{"compound": "Fe6 Ga1", "space_group": "R3̄m", "method": "DFT (r2SCAN)", "average vacancy-set energy [eV]": 1.39}